Simulation summary

RPBE predicts that the MgScGaO4(11-20) surface [#160] (4.9 Å film) has an ionisation energy of 5.29 eV.